| compound | symmetry | functional | result |
|---|---|---|---|
| ZrHf<sub>2</sub>Sc | R3m, #160 | r²SCAN | spectral width of the indefinite-permittivity range 0.00 eV; mean interband ε″ (800–2500 nm) 41 |
| C<sub>12</sub>H<sub>16</sub>CaN<sub>12</sub>O<sub>16</sub>Rb<sub>2</sub> | C2/m, #12 | r2SCAN+rVV10 | effective mass of electrons 3.60 m_e |
| Co<sub>2</sub>Mg<sub>5</sub>Sc<sub>4</sub> | P2/m, #10 | r²SCAN | mean Bader atomic volume of scandium 14.4 Å³; mean Bader atomic volume of magnesium 22.1 Å³; mean Bader atomic volume of cobalt 32.6 Å³ |
| Zr2Ti3Al | P-62c | r²SCAN | Zr 4d PDOS at E<sub>F</sub> (states/eV/Zr atom) 0.86; Ti 3d PDOS at E<sub>F</sub> (states/eV/Ti atom) 1.12; Al 3p PDOS at E<sub>F</sub> (states/eV/Al atom) 0.39 |
| Fe2Co3Pt4 | C2/m | r²SCAN | V<sub>zz</sub>(Fe) 1.18 ×10²¹ V/m²; EFG asymmetry parameter η at the Fe site 0.84 |
| Y<sub>2</sub>MnO<sub>8</sub>As | I-4m2, #119 | r2SCAN+U | As NQCC (absolute value) 26.8 MHz; highest zero-field quadrupole resonance frequency of the As nuclei 13.4 MHz |
| Ba2PuHfO6 | R-3 | r²SCAN | volume per atom 15.6 Å³/atom |
| MnYGe<sub>3</sub> | P6<sub>3</sub>/mmc, #194 | r²SCAN | ε′(633 nm) 4.8; imaginary part of the dielectric constant at a wavelength of 633 nm 25 |
| ordered BaTe<sub>0.5</sub>Se<sub>0.5</sub> | P4/mmm, #123 | r2SCAN+rVV10 | modulus of rigidity 20.8 GPa; tensile modulus 52.2 GPa; Poisson ratio 0.26; density 5.02 g cm⁻³; K 35.8 GPa; universal elastic anisotropy index 1.3 |
| Ac<sub>3</sub>YCs<sub>4</sub>O<sub>8</sub> | R-3m, #166 | r²SCAN | energy separation between the two highest valence bands 0.00 eV |
| MnNi12Ge3 | P4/mmm | r²SCAN | Ge 4p orbital occupancy per atom 3.1; occupied Ge 4p band center relative to the Fermi level -4.97 eV |
| Ce<sub>4</sub>Sb<sub>3</sub> | I-43d, #220 | r2SCAN+rVV10 | formation energy from the elements -1.22 eV atom⁻¹ |
| Tl2ZnVF6 | Fm-3m | r2SCAN+U | mean net atomic charge of Tl from Bader analysis 0.88 e; mean net atomic charge of Zn from Bader analysis 1.53 e; mean net atomic charge of V from Bader analysis 1.62 e; mean net atomic charge of F from Bader analysis -0.82 e |
| VMn<sub>3</sub>O<sub>8</sub> | Cmc2<sub>1</sub>, #36 | r2SCAN+U | conduction-band effective mass along c 5.6 m_e; m<sub>e</sub>* along a 7.9 m_e; electron effective mass along b 21 m_e |
| Ce5Si3 | I4/mcm | r²SCAN | Drude plasma frequency 1.39 eV; v<sub>F</sub>,rms 1.36 ×10⁵ m/s; λ × ρ<sub>0</sub> 39.1 ×10⁻¹⁶ Ω m²; minimum plasma energy ħω_p 1.35 eV; max. plasma freq. 1.47 eV; ρ<sub>0λ</sub> along the best axis 37.4 ×10⁻¹⁶ Ω m² |
| IrCoO<sub>4</sub> | Cmmm, #65 | r²SCAN | site-averaged Co spin moment (incl. induced contributions) 1.87 μ_B |
| Bi<sub>2</sub>RhBa<sub>6</sub> | P2<sub>1</sub>/c, #14 | r2SCAN+rVV10 | computed band gap E<sub>g</sub> 0.00 eV |
| Zn<sub>2</sub>Rh<sub>2</sub>Ba | I4/mmm, #139 | r²SCAN | volume per atom 20.3 Å³/atom |
| GaCo<sub>3</sub>Mg<sub>2</sub> | P6<sub>3</sub>/mmc, #194 | r²SCAN | computed band gap E<sub>g</sub> 0.00 eV |
| Ag3TiTe4 | P-43m | r2SCAN+rVV10 | Ag 4d orbital occupancy per atom 9.8; occupied Ag 4d band center relative to the Fermi level -4.19 eV; Ti 3d orbital occupancy per atom 2.9; occupied Ti 3d band center relative to the Fermi level -1.39 eV; Te 5s orbital occupancy per atom 1.8; occupied Te 5s band center relative to the Fermi level -10.85 eV |
| NbFr<sub>2</sub>SCl<sub>5</sub> | I4mm, #107 | r2SCAN+rVV10 | bulk/shear modulus ratio 2.12; v<sub>l</sub> 2.36 km/s; shear wave velocity 1.27 km/s; mean acoustic wave velocity 1.42 km/s; T<sub>D</sub> 134 K; lower limit of lattice thermal conductivity 0.28 W m-1 K-1 |
| GaZn<sub>2</sub>Ir<sub>4</sub>Ge | P4/mmm, #123 | r²SCAN | Drude plasma frequency 5.59 eV; v<sub>F</sub>,rms 10.2 ×10⁵ m/s; λ × ρ<sub>0</sub> 17.9 ×10⁻¹⁶ Ω m²; minimum plasma energy ħω_p 5.50 eV; max. plasma freq. 5.63 eV; ρ<sub>0λ</sub> along the best axis 17.9 ×10⁻¹⁶ Ω m² |
| Ti6Fe5Ir | Immm | r²SCAN | net magnetic moment μ 0.11 μ_B/atom |
| ZnIn | Pm-3m | r²SCAN | ε′(633 nm) -46; imaginary part of the dielectric constant at a wavelength of 633 nm 5.2 |
| AlCoMg<sub>14</sub>O<sub>16</sub> | P4/mmm, #123 | r2SCAN+U | maximum integrated spin magnetization within an atomic sphere 1.80 μ_B |
| Hg<sub>3</sub>(SO<sub>4</sub>)<sub>2</sub>(OH)<sub>2</sub>·H<sub>2</sub>O | C2/c, #15 | r2SCAN+rVV10 | stiffness coefficient c<sub>44</sub> 15.1 GPa; stiffness coefficient c<sub>55</sub> 18.8 GPa; stiffness coefficient c<sub>66</sub> 10.9 GPa; stiffness coefficient c<sub>15</sub> 4.4 GPa; stiffness coefficient c<sub>25</sub> -4.2 GPa; stiffness coefficient c<sub>35</sub> -3.1 GPa |
| Ca3TeO6 | R3 | r²SCAN | bulk/shear modulus ratio 1.90; v<sub>l</sub> 6.73 km/s; shear wave velocity 3.74 km/s; mean acoustic wave velocity 4.17 km/s; T<sub>D</sub> 522 K; lower limit of lattice thermal conductivity 1.4 W m-1 K-1 |
| Sn<sub>2</sub>Pd<sub>2</sub>Ca | C2/m, #12 | r²SCAN | Im ε<sub>inter</sub> at ħω = 3 eV 8.7; Im ε<sub>inter</sub> at ħω = 5 eV 6.0 |
| Fr2Ag2TiSe4 | C222 | r2SCAN+rVV10 | Ag 4d orbital occupancy per atom 9.8; Ag 4d-band center vs. VBM (occupied states) -3.63 eV; Ti 3d orbital occupancy per atom 2.8; Ti 3d-band center vs. VBM (occupied states) -2.17 eV; Se 4p orbital occupancy per atom 4.9; Se 4p-band center vs. VBM (occupied states) -2.28 eV |
| HgAgPS<sub>3</sub> | Cc, #9 | r2SCAN + spin-orbit coupling | spin-orbit-induced spin splitting in the valence band 12 meV; spin-orbit-induced spin splitting in the conduction band 0.00 meV; conduction-band spin-splitting coefficient α 0.09 eV Å |
| CaCoP2O7 | P-1 | r2SCAN+U | hole eff. mass (10° from a) 5.9 m_e; hole mass m<sub>h</sub> at 14 degrees from [01−1] 14 m_e |
| ZrSnF6 | P2/c | r2SCAN+rVV10 shifted to the HSE06 gap | long-wavelength refractive index 1.75; electronic dielectric constant 3.06; refractive index at 589 nm 1.78; birefringence in the long-wavelength limit 0.052; Δn at 589 nm 0.062; Abbe no. 34 |